Calculated properties

transition-state theory with Eckart tunneling on PW6B95-D3(BJ)//ωB97X-D3(BJ) predicts that the gas-phase abstraction Ta((CH3)3CN)(N(CH3)2)3 + CH3 → Ta(CH3C(CH2)(CH3)N)(N(CH3)2)3 + CH4 (remark: not checked against measurements) has a common logarithm of the high-pressure limiting rate coefficient in cm³ molecule⁻¹ s⁻¹ at 100 °C of -18.3, a common logarithm of the high-pressure limiting rate coefficient in cm³ molecule⁻¹ s⁻¹ at 200 °C of -17.3, a common logarithm of the high-pressure limiting rate coefficient in cm³ molecule⁻¹ s⁻¹ at 300 °C of -16.6 and a common logarithm of the high-pressure limiting rate coefficient in cm³ molecule⁻¹ s⁻¹ at 400 °C of -16.0.
transition-state theory with Eckart tunneling on ωB97M-V//ωB97X-D3(BJ) predicts that the gas-phase abstraction Ru(PhEt)(chd) + F → Ru(cyclo[C(CHCH3)CHCHCHCHCH])(chd) + HF (PhEt: ethylbenzene, chd: 1,3-cyclohexadiene) (remark: not checked against measurements; in ωB97M-V at 300 °C it's limited by collisions, so only an upper bound; overstated, as the saddle lies below the reactants) has a common logarithm of the high-pressure limiting rate coefficient in cm³ molecule⁻¹ s⁻¹ at 100 °C of -9.3, a common logarithm of the high-pressure limiting rate coefficient in cm³ molecule⁻¹ s⁻¹ at 200 °C of -9.2, a common logarithm of the high-pressure limiting rate coefficient in cm³ molecule⁻¹ s⁻¹ at 300 °C of -9.2 and a common logarithm of the high-pressure limiting rate coefficient in cm³ molecule⁻¹ s⁻¹ at 400 °C of -9.2.
transition-state theory with Eckart tunneling on r2SCAN-D4//ωB97X-D3(BJ) predicts that the gas-phase protolysis NbCp(CO)4 + HCOOH → Nb(HCOO)(CO)4 + CpH (remark: the same calculation in ωB97M-V missed its lab check on rates) has a common logarithm of the high-pressure limiting rate coefficient in cm³ molecule⁻¹ s⁻¹ at 100 °C of -31.8, a common logarithm of the high-pressure limiting rate coefficient in cm³ molecule⁻¹ s⁻¹ at 200 °C of -28.4, a common logarithm of the high-pressure limiting rate coefficient in cm³ molecule⁻¹ s⁻¹ at 300 °C of -26.1 and a common logarithm of the high-pressure limiting rate coefficient in cm³ molecule⁻¹ s⁻¹ at 400 °C of -24.4.
transition-state theory with Eckart tunneling on PW6B95-D3(BJ)//ωB97X-D3(BJ) predicts that the gas-phase reaction WO₂Cl₂ + CH₃SH → WO₂(CH₃S)Cl + HCl (remark: the same calculation in ωB97M-V missed its lab check on rates) has a common logarithm of the high-pressure limiting rate coefficient in cm³ molecule⁻¹ s⁻¹ at 100 °C of -22.2, a common logarithm of the high-pressure limiting rate coefficient in cm³ molecule⁻¹ s⁻¹ at 200 °C of -20.5, a common logarithm of the high-pressure limiting rate coefficient in cm³ molecule⁻¹ s⁻¹ at 300 °C of -19.5 and a common logarithm of the high-pressure limiting rate coefficient in cm³ molecule⁻¹ s⁻¹ at 400 °C of -18.7.
transition-state theory with Eckart tunneling on ωB97M-V//ωB97X-D3(BJ) predicts that the gas-phase protolysis WOCl4 + CH3CH2OH → WO(CH3CH2O)Cl3 + HCl (remark: this method missed its lab check on rates; overstated, as the saddle lies below the reactants) has a common logarithm of the high-pressure limiting rate coefficient in cm³ molecule⁻¹ s⁻¹ at 100 °C of -13.7, a common logarithm of the high-pressure limiting rate coefficient in cm³ molecule⁻¹ s⁻¹ at 200 °C of -13.9, a common logarithm of the high-pressure limiting rate coefficient in cm³ molecule⁻¹ s⁻¹ at 300 °C of -14.0 and a common logarithm of the high-pressure limiting rate coefficient in cm³ molecule⁻¹ s⁻¹ at 400 °C of -14.1.
transition-state theory with Eckart tunneling on PW6B95-D3(BJ)//ωB97X-D3(BJ) predicts that the gas-phase protolysis MoH2Cp2 + CH3CH(CH3)OH → MoH(CH3CH(CH3)O)Cp2 + H2 (remark: the same calculation in ωB97M-V missed its lab check on rates) has a common logarithm of the high-pressure limiting rate coefficient in cm³ molecule⁻¹ s⁻¹ at 100 °C of -45.6, a common logarithm of the high-pressure limiting rate coefficient in cm³ molecule⁻¹ s⁻¹ at 200 °C of -39.3, a common logarithm of the high-pressure limiting rate coefficient in cm³ molecule⁻¹ s⁻¹ at 300 °C of -35.0 and a common logarithm of the high-pressure limiting rate coefficient in cm³ molecule⁻¹ s⁻¹ at 400 °C of -32.0.
transition-state theory with Eckart tunneling on PBE0-D3(BJ)//ωB97X-D3(BJ) predicts that the gas-phase protolysis Nb(OH)2F3 + H2O → Nb(OH)3F2 + HF (remark: the same calculation in ωB97M-V missed its lab check on rates; a lower saddle may exist) has a common logarithm of the high-pressure limiting rate coefficient in cm³ molecule⁻¹ s⁻¹ at 100 °C of -15.3, a common logarithm of the high-pressure limiting rate coefficient in cm³ molecule⁻¹ s⁻¹ at 200 °C of -14.9, a common logarithm of the high-pressure limiting rate coefficient in cm³ molecule⁻¹ s⁻¹ at 300 °C of -14.6 and a common logarithm of the high-pressure limiting rate coefficient in cm³ molecule⁻¹ s⁻¹ at 400 °C of -14.4.
transition-state theory with Eckart tunneling on r2SCAN-D4//ωB97X-D3(BJ) gives the exchange reaction TiHBr₃(g) + SiH₄(g) → TiH₂Br₂(g) + SiH₃Br(g) (remark: not checked against measurements) a common logarithm of the high-pressure limiting rate coefficient in cm³ molecule⁻¹ s⁻¹ at 100 °C of -26.2, a common logarithm of the high-pressure limiting rate coefficient in cm³ molecule⁻¹ s⁻¹ at 200 °C of -23.2, a common logarithm of the high-pressure limiting rate coefficient in cm³ molecule⁻¹ s⁻¹ at 300 °C of -21.4 and a common logarithm of the high-pressure limiting rate coefficient in cm³ molecule⁻¹ s⁻¹ at 400 °C of -20.1.
transition-state theory with Eckart tunneling on PBE0-D3(BJ)//ωB97X-D3(BJ) gives the gas-phase oxidative addition Ir(CH2CHCH2)(CO)3 + CH3OH → IrH(CH2CHCH2)(CH3O)(CO)3 (remark: the same calculation in ωB97M-V missed its lab check on rates; may be far slower at low pressure) a common logarithm of the high-pressure limiting rate coefficient in cm³ molecule⁻¹ s⁻¹ at 100 °C of -40.7, a common logarithm of the high-pressure limiting rate coefficient in cm³ molecule⁻¹ s⁻¹ at 200 °C of -35.2, a common logarithm of the high-pressure limiting rate coefficient in cm³ molecule⁻¹ s⁻¹ at 300 °C of -31.5 and a common logarithm of the high-pressure limiting rate coefficient in cm³ molecule⁻¹ s⁻¹ at 400 °C of -28.9.
transition-state theory with Eckart tunneling on PBE0-D3(BJ)//ωB97X-D3(BJ) predicts that the exchange reaction Ta(C₂H₅)(CH₃)₃Cl(g) + Zn(C₂H₅)₂(g) → Ta(C₂H₅)₂(CH₃)₃(g) + Zn(C₂H₅)Cl(g) (remark: not checked against measurements) has a common logarithm of the high-pressure limiting rate coefficient in cm³ molecule⁻¹ s⁻¹ at 100 °C of -23.0, a common logarithm of the high-pressure limiting rate coefficient in cm³ molecule⁻¹ s⁻¹ at 200 °C of -22.0, a common logarithm of the high-pressure limiting rate coefficient in cm³ molecule⁻¹ s⁻¹ at 300 °C of -21.4 and a common logarithm of the high-pressure limiting rate coefficient in cm³ molecule⁻¹ s⁻¹ at 400 °C of -20.9.
transition-state theory with Eckart tunneling on ωB97M-V//ωB97X-D3(BJ) predicts that the gas-phase oxidative addition RuH2(PF3)3 + CH3CH2I → RuH2(C2H5)I(PF3)3 (remark: this method missed its lab check on rates; may be far slower at low pressure; backside and radical paths weren't searched) has a common logarithm of the high-pressure limiting rate coefficient in cm³ molecule⁻¹ s⁻¹ at 100 °C of -26.7, a common logarithm of the high-pressure limiting rate coefficient in cm³ molecule⁻¹ s⁻¹ at 200 °C of -24.5, a common logarithm of the high-pressure limiting rate coefficient in cm³ molecule⁻¹ s⁻¹ at 300 °C of -23.0 and a common logarithm of the high-pressure limiting rate coefficient in cm³ molecule⁻¹ s⁻¹ at 400 °C of -22.0.
transition-state theory with Eckart tunneling on CCSD(T)//ωB97X-D3(BJ) predicts that the gas-phase reaction AlH(CH₃)₂ + CH₃CH₂OH → Al(CH₃CH₂O)(CH₃)₂ + H₂ (remark: the same calculation in ωB97M-V missed its lab check on rates; overstated, as the saddle lies below the reactants) has a common logarithm of the high-pressure limiting rate coefficient in cm³ molecule⁻¹ s⁻¹ at 100 °C of -10.7, a common logarithm of the high-pressure limiting rate coefficient in cm³ molecule⁻¹ s⁻¹ at 200 °C of -11.6, a common logarithm of the high-pressure limiting rate coefficient in cm³ molecule⁻¹ s⁻¹ at 300 °C of -12.1 and a common logarithm of the high-pressure limiting rate coefficient in cm³ molecule⁻¹ s⁻¹ at 400 °C of -12.4.
transition-state theory with Eckart tunneling on ωB97M-V//ωB97X-D3(BJ) predicts that the gas-phase insertion HfF4 + SiF2 → Hf(SiF3)F3 (remark: this method missed its lab check on rates; a lower saddle may exist; part of the path wasn't followed, so the barrier may be higher; a far lower saddle may exist; overstated, as the saddle lies below the reactants; may be far slower at low pressure; another path may be far faster) has a common logarithm of the high-pressure limiting rate coefficient in cm³ molecule⁻¹ s⁻¹ at 100 °C of -12.9, a common logarithm of the high-pressure limiting rate coefficient in cm³ molecule⁻¹ s⁻¹ at 200 °C of -13.0, a common logarithm of the high-pressure limiting rate coefficient in cm³ molecule⁻¹ s⁻¹ at 300 °C of -13.1 and a common logarithm of the high-pressure limiting rate coefficient in cm³ molecule⁻¹ s⁻¹ at 400 °C of -13.1.
transition-state theory with Eckart tunneling on r2SCAN-D4//ωB97X-D3(BJ) gives the gas-phase protolysis WCl2F4 + HCl → WCl3F3 + HF (remark: the same calculation in ωB97M-V missed its lab check on rates) a common logarithm of the high-pressure limiting rate coefficient in cm³ molecule⁻¹ s⁻¹ at 100 °C of -26.0, a common logarithm of the high-pressure limiting rate coefficient in cm³ molecule⁻¹ s⁻¹ at 200 °C of -23.3, a common logarithm of the high-pressure limiting rate coefficient in cm³ molecule⁻¹ s⁻¹ at 300 °C of -21.5 and a common logarithm of the high-pressure limiting rate coefficient in cm³ molecule⁻¹ s⁻¹ at 400 °C of -20.2.
transition-state theory with Eckart tunneling on r2SCAN-D4//ωB97X-D3(BJ) predicts that the gas-phase reaction HfCp2Cl2 + cyclo[OSiH2OSiH2OSiH2] → Hf(OSiH2OSiH2OSiH2(cyclo[CHCHCHCHCH]))CpCl2 (second reactant: a molecular model of a siloxane ring of three Si; surface modeled: silica) (remark: not checked against measurements; another of the model's groups binds in the highest saddle, which may lie too low) has a common logarithm of the high-pressure limiting rate coefficient in cm³ molecule⁻¹ s⁻¹ at 100 °C of -36.9, a common logarithm of the high-pressure limiting rate coefficient in cm³ molecule⁻¹ s⁻¹ at 200 °C of -32.5, a common logarithm of the high-pressure limiting rate coefficient in cm³ molecule⁻¹ s⁻¹ at 300 °C of -29.6 and a common logarithm of the high-pressure limiting rate coefficient in cm³ molecule⁻¹ s⁻¹ at 400 °C of -27.5.
transition-state theory with Eckart tunneling on CCSD(T)//ωB97X-D3(BJ) predicts that the gas-phase abstraction reaction of Sn(CH₃)₄ with NH₂ to give Sn(CH₂)(CH₃)₃ and NH₃ (remark: this method's rates of abstraction were about tenfold off measurements; its basis overbinds saddles with such heavy atoms, so the barrier is probably too low) has a common logarithm of the high-pressure limiting rate coefficient in cm³ molecule⁻¹ s⁻¹ at 100 °C of -16.6, a common logarithm of the high-pressure limiting rate coefficient in cm³ molecule⁻¹ s⁻¹ at 200 °C of -15.9, a common logarithm of the high-pressure limiting rate coefficient in cm³ molecule⁻¹ s⁻¹ at 300 °C of -15.3 and a common logarithm of the high-pressure limiting rate coefficient in cm³ molecule⁻¹ s⁻¹ at 400 °C of -14.8.
transition-state theory with Eckart tunneling on ωB97M-V//ωB97X-D3(BJ) predicts that the gas-phase abstraction AlH(CH3)2 + O → AlH(CH2)(CH3) + OH (remark: in ωB97M-V at 300 °C it's limited by collisions, so only an upper bound; overstated, as the saddle lies below the reactants; the pair may be trapped as a complex) has a common logarithm of the high-pressure limiting rate coefficient in cm³ molecule⁻¹ s⁻¹ at 100 °C of -9.2, a common logarithm of the high-pressure limiting rate coefficient in cm³ molecule⁻¹ s⁻¹ at 200 °C of -9.2, a common logarithm of the high-pressure limiting rate coefficient in cm³ molecule⁻¹ s⁻¹ at 300 °C of -9.1 and a common logarithm of the high-pressure limiting rate coefficient in cm³ molecule⁻¹ s⁻¹ at 400 °C of -9.1.
transition-state theory with Eckart tunneling on ωB97M-V//ωB97X-D3(BJ) predicts that the gas-phase reaction between MoO₂Cl₂ and HCOOH yielding the addition product MoO(HCOO)(OH)Cl₂ (remark: not checked against measurements; may be far slower at low pressure) has a common logarithm of the high-pressure limiting rate coefficient in cm³ molecule⁻¹ s⁻¹ at 100 °C of -17.4, a common logarithm of the high-pressure limiting rate coefficient in cm³ molecule⁻¹ s⁻¹ at 200 °C of -16.9, a common logarithm of the high-pressure limiting rate coefficient in cm³ molecule⁻¹ s⁻¹ at 300 °C of -16.6 and a common logarithm of the high-pressure limiting rate coefficient in cm³ molecule⁻¹ s⁻¹ at 400 °C of -16.3.
transition-state theory with Eckart tunneling on r2SCAN-D4//ωB97X-D3(BJ) gives the gas-phase ligand exchange Al(CH3)2Cl + Si(CH3)3(N(CH3)2) → Al(N(CH3)2)(CH3)Cl + Si(CH3)4 (remark: not checked against measurements) a common logarithm of the high-pressure limiting rate coefficient in cm³ molecule⁻¹ s⁻¹ at 100 °C of -26.0, a common logarithm of the high-pressure limiting rate coefficient in cm³ molecule⁻¹ s⁻¹ at 200 °C of -24.2, a common logarithm of the high-pressure limiting rate coefficient in cm³ molecule⁻¹ s⁻¹ at 300 °C of -23.1 and a common logarithm of the high-pressure limiting rate coefficient in cm³ molecule⁻¹ s⁻¹ at 400 °C of -22.2.
transition-state theory with Eckart tunneling on CCSD(T)//ωB97X-D3(BJ) gives the gas-phase reaction RuHCl₃ + H₂ → RuH₂Cl₂ + HCl (remark: the same calculation in ωB97M-V missed its lab check on rates; a ground state's spin is unsure; needs a change of spin, so may be far slower; a path in another spin may be far faster; its basis overbinds saddles with such heavy atoms, so the barrier is probably too low) a log10 of the high-pressure rate constant k∞ (cm³ molecule⁻¹ s⁻¹) on the singlet potential energy surface at T = 100 °C of -19.7, a log10 of the high-pressure rate constant k∞ (cm³ molecule⁻¹ s⁻¹) on the singlet potential energy surface at T = 200 °C of -17.9, a log10 of the high-pressure rate constant k∞ (cm³ molecule⁻¹ s⁻¹) on the singlet potential energy surface at T = 300 °C of -16.7 and a log10 of the high-pressure rate constant k∞ (cm³ molecule⁻¹ s⁻¹) on the singlet potential energy surface at T = 400 °C of -15.8.
transition-state theory with Eckart tunneling on PW6B95-D3(BJ)//ωB97X-D3(BJ) predicts that the protonolysis reaction MoF₅ + (CH₃)₂NNH₂ → Mo(CH₃N(CH₃)NH)F₄ + HF in the gas phase (remark: the same calculation in ωB97M-V missed its lab check on rates; overstated, as the saddle lies below the reactants) has a common logarithm of the high-pressure limiting rate coefficient in cm³ molecule⁻¹ s⁻¹ at 100 °C of -9.5, a common logarithm of the high-pressure limiting rate coefficient in cm³ molecule⁻¹ s⁻¹ at 200 °C of -9.6, a common logarithm of the high-pressure limiting rate coefficient in cm³ molecule⁻¹ s⁻¹ at 300 °C of -10.3 and a common logarithm of the high-pressure limiting rate coefficient in cm³ molecule⁻¹ s⁻¹ at 400 °C of -11.1.
transition-state theory with Eckart tunneling on r2SCAN-D4//ωB97X-D3(BJ) (ωB97X-V for some structures) gives the gas-phase reaction Ni(tmeda)Cl₂ + NH₂ → Ni(CH₃N(CH₂)CH₂CH₂N(CH₃)CH₃)Cl₂ + NH₃ (tmeda: tetramethylethylenediamine) (remark: not checked against measurements; spin-contaminated) a common logarithm of the high-pressure limiting rate coefficient in cm³ molecule⁻¹ s⁻¹ at 100 °C of -14.1, a common logarithm of the high-pressure limiting rate coefficient in cm³ molecule⁻¹ s⁻¹ at 200 °C of -14.2, a common logarithm of the high-pressure limiting rate coefficient in cm³ molecule⁻¹ s⁻¹ at 300 °C of -14.2 and a common logarithm of the high-pressure limiting rate coefficient in cm³ molecule⁻¹ s⁻¹ at 400 °C of -14.2.
transition-state theory with Eckart tunneling on PBE0-D3(BJ)//ωB97X-D3(BJ) gives the gas-phase oxidative addition Ir(EtCp)(CO) + CH3CH2I → Ir(C2H5)(EtCp)I(CO) (remark: the same calculation in ωB97M-V missed its lab check on rates; needs a change of spin, so may be far slower; overstated, as the saddle lies below the reactants; may be far slower at low pressure; a path in another spin may be far faster; strong spin-orbit coupling is left out; backside and radical paths weren't searched) a log10 of the high-pressure rate constant k∞ (cm³ molecule⁻¹ s⁻¹) on the singlet potential energy surface at T = 100 °C of -10.9, a log10 of the high-pressure rate constant k∞ (cm³ molecule⁻¹ s⁻¹) on the singlet potential energy surface at T = 200 °C of -12.1, a log10 of the high-pressure rate constant k∞ (cm³ molecule⁻¹ s⁻¹) on the singlet potential energy surface at T = 300 °C of -12.8 and a log10 of the high-pressure rate constant k∞ (cm³ molecule⁻¹ s⁻¹) on the singlet potential energy surface at T = 400 °C of -13.3.
transition-state theory with Eckart tunneling on PBE0-D3(BJ)//ωB97X-D3(BJ) gives the gas-phase abstraction Si(CH3)3(N(CH3)2) + CF3 → Si(CH3)3(N(CH2)(CH3)) + CHF3 a common logarithm of the high-pressure limiting rate coefficient in cm³ molecule⁻¹ s⁻¹ at 100 °C of -14.4, a common logarithm of the high-pressure limiting rate coefficient in cm³ molecule⁻¹ s⁻¹ at 200 °C of -14.5, a common logarithm of the high-pressure limiting rate coefficient in cm³ molecule⁻¹ s⁻¹ at 300 °C of -14.5 and a common logarithm of the high-pressure limiting rate coefficient in cm³ molecule⁻¹ s⁻¹ at 400 °C of -14.5.
transition-state theory with Eckart tunneling on ωB97M-V//ωB97X-D3(BJ) predicts that the gas-phase reaction TiI₄ + PH₃ → Ti(PH₂)I₃ + HI (remark: this method missed its lab check on rates) has a common logarithm of the high-pressure limiting rate coefficient in cm³ molecule⁻¹ s⁻¹ at 100 °C of -33.6, a common logarithm of the high-pressure limiting rate coefficient in cm³ molecule⁻¹ s⁻¹ at 200 °C of -29.2, a common logarithm of the high-pressure limiting rate coefficient in cm³ molecule⁻¹ s⁻¹ at 300 °C of -26.2 and a common logarithm of the high-pressure limiting rate coefficient in cm³ molecule⁻¹ s⁻¹ at 400 °C of -24.1.
transition-state theory with Eckart tunneling on PBE0-D3(BJ)//ωB97X-D3(BJ) predicts that the formation of CoH(tmeda)Cl and SiCl(CH₃)₃ from Co(tmeda)Cl₂ and SiH(CH₃)₃ by gas-phase ligand exchange (tmeda: tetramethylethylenediamine) (remark: not checked against measurements) has a common logarithm of the high-pressure limiting rate coefficient in cm³ molecule⁻¹ s⁻¹ at 100 °C of -29.3, a common logarithm of the high-pressure limiting rate coefficient in cm³ molecule⁻¹ s⁻¹ at 200 °C of -26.5, a common logarithm of the high-pressure limiting rate coefficient in cm³ molecule⁻¹ s⁻¹ at 300 °C of -24.6 and a common logarithm of the high-pressure limiting rate coefficient in cm³ molecule⁻¹ s⁻¹ at 400 °C of -23.3.
transition-state theory with Eckart tunneling on PBE0-D3(BJ)//ωB97X-D3(BJ) gives the gas-phase silylation Ir(Me-amd)(CO)2 + Si2H6 → Ir(SiH3)(CO)2 + SiH3N(C(CH3)(NCH3))(CH3) (Me-amd: N,N'-dimethylacetamidinate) (remark: not checked against measurements) a common logarithm of the high-pressure limiting rate coefficient in cm³ molecule⁻¹ s⁻¹ at 100 °C of -20.5, a common logarithm of the high-pressure limiting rate coefficient in cm³ molecule⁻¹ s⁻¹ at 200 °C of -19.4, a common logarithm of the high-pressure limiting rate coefficient in cm³ molecule⁻¹ s⁻¹ at 300 °C of -18.6 and a common logarithm of the high-pressure limiting rate coefficient in cm³ molecule⁻¹ s⁻¹ at 400 °C of -18.1.
transition-state theory with Eckart tunneling on r2SCAN-D4//ωB97X-D3(BJ) predicts that the gas-phase reaction Ti(OH)I₃ + H₂O → Ti(OH)₂I₂ + HI (remark: the same calculation in ωB97M-V missed its lab check on rates; a structure keeps a stray imaginary mode) has a common logarithm of the high-pressure limiting rate coefficient in cm³ molecule⁻¹ s⁻¹ at 100 °C of -16.2, a common logarithm of the high-pressure limiting rate coefficient in cm³ molecule⁻¹ s⁻¹ at 200 °C of -15.6, a common logarithm of the high-pressure limiting rate coefficient in cm³ molecule⁻¹ s⁻¹ at 300 °C of -15.2 and a common logarithm of the high-pressure limiting rate coefficient in cm³ molecule⁻¹ s⁻¹ at 400 °C of -14.8.
transition-state theory with Eckart tunneling on r2SCAN-D4//ωB97X-D3(BJ) gives the gas-phase protolysis Mo(OH)2Cl3 + H2O → Mo(OH)3Cl2 + HCl (remark: the same calculation in ωB97M-V missed its lab check on rates) a common logarithm of the high-pressure limiting rate coefficient in cm³ molecule⁻¹ s⁻¹ at 100 °C of -14.2, a common logarithm of the high-pressure limiting rate coefficient in cm³ molecule⁻¹ s⁻¹ at 200 °C of -14.2, a common logarithm of the high-pressure limiting rate coefficient in cm³ molecule⁻¹ s⁻¹ at 300 °C of -14.1 and a common logarithm of the high-pressure limiting rate coefficient in cm³ molecule⁻¹ s⁻¹ at 400 °C of -14.0.
transition-state theory with Eckart tunneling on PBE0-D3(BJ)//ωB97X-D3(BJ) gives the gas-phase reaction HfI₄ + CH₃CH₂OH → Hf(CH₃CH₂O)I₃ + HI (remark: the same calculation in ωB97M-V missed its lab check on rates) a common logarithm of the high-pressure limiting rate coefficient in cm³ molecule⁻¹ s⁻¹ at 100 °C of -14.0, a common logarithm of the high-pressure limiting rate coefficient in cm³ molecule⁻¹ s⁻¹ at 200 °C of -14.0, a common logarithm of the high-pressure limiting rate coefficient in cm³ molecule⁻¹ s⁻¹ at 300 °C of -14.0 and a common logarithm of the high-pressure limiting rate coefficient in cm³ molecule⁻¹ s⁻¹ at 400 °C of -14.0.
transition-state theory with Eckart tunneling on ωB97M-V//ωB97X-D3(BJ) gives the gas-phase abstraction reaction of WOF₄ with GeH₃ to give WOF₃ and GeH₃F (remark: not checked against measurements; strong spin-orbit coupling is left out) a common logarithm of the high-pressure limiting rate coefficient in cm³ molecule⁻¹ s⁻¹ at 100 °C of -16.8, a common logarithm of the high-pressure limiting rate coefficient in cm³ molecule⁻¹ s⁻¹ at 200 °C of -15.9, a common logarithm of the high-pressure limiting rate coefficient in cm³ molecule⁻¹ s⁻¹ at 300 °C of -15.4 and a common logarithm of the high-pressure limiting rate coefficient in cm³ molecule⁻¹ s⁻¹ at 400 °C of -14.9.
transition-state theory with Eckart tunneling on r2SCAN-D4//ωB97X-D3(BJ) gives the gas-phase reaction between MoO₂Cl₂ and H₂S yielding the addition product MoO(OH)(SH)Cl₂ (remark: not checked against measurements; may be far slower at low pressure) a common logarithm of the high-pressure limiting rate coefficient in cm³ molecule⁻¹ s⁻¹ at 100 °C of -22.8, a common logarithm of the high-pressure limiting rate coefficient in cm³ molecule⁻¹ s⁻¹ at 200 °C of -21.0, a common logarithm of the high-pressure limiting rate coefficient in cm³ molecule⁻¹ s⁻¹ at 300 °C of -19.7 and a common logarithm of the high-pressure limiting rate coefficient in cm³ molecule⁻¹ s⁻¹ at 400 °C of -18.8.